Co(CO)3⁺ + SiCl3 + 2e⁻ channel in electron ionization of gas-phase Co(SiCl3)(CO)3
functional: r²SCAN-D4//ωB97X-D3(BJ)
remark: not checked against measurements; the double hybrid and the other functionals disagree
thermochemical threshold at 0 K: 10.23 eV

H⁻ + RhCl2⁺ ion-pair channel of gas-phase RhHCl2 under electron impact
functional: B2GP-PLYP-D3(BJ)//ωB97X-D3(BJ)
remark: not checked against measurements; a ground state's spin is unsure
thermochemical threshold at 0 K: 11.72 eV

gas-phase EI fragmentation pathway OsS2 + e⁻ → OsS + S⁺ + 2e⁻
functional: B2GP-PLYP-D3(BJ)//ωB97X-D3(BJ)
remark: not checked against measurements
thermochemical threshold at 0 K: 15.43 eV

gas-phase dissociative ionization e⁻ + Ru(CO)4(PMe3) → Ru(CO)4⁺ + PMe3 + 2 e⁻
functional: r²SCAN-D4//ωB97X-D3(BJ)
remark: not checked against measurements
thermochemical threshold at 0 K: 9.73 eV

GeO + F⁻ channel of DEA to gaseous GeOF
functional: B2GP-PLYP-D3(BJ)//ωB97X-D3(BJ)
remark: not checked against measurements
thermochemical threshold at 0 K: -1.06 eV

gas-phase dissociative ionization e⁻ + InMe2(NH3) → InMe2 + NH3⁺ + 2 e⁻
functional: PBE0-D3(BJ)//ωB97X-D3(BJ)
remark: not checked against measurements
thermochemical threshold at 0 K: 10.51 eV

the gas-phase dissociative electron attachment e⁻ + HOCH2CH2OH → HOCHCH2OH + H⁻, parent molecule: ethylene glycol
functional: r²SCAN-D4//ωB97X-D3(BJ)
remark: not checked against measurements
thermochemical threshold at 0 K: 3.06 eV

gas-phase dissociative ionization e⁻ + Hf(MeCp)Me(OMe) → Hf(MeCp)(OMe) + CH3⁺ + 2 e⁻
functional: PBE0-D3(BJ)//ωB97X-D3(BJ)
remark: not checked against measurements
thermochemical threshold at 0 K: 13.10 eV